First-principles data

| Formula | Space group | System | Functional | VBM depth below vacuum [eV] |
|---|---|---|---|---|
| BeZn2S2Se | P3m1 | (11-20) surface, 5.6 Å film | PW91 | 6.03 |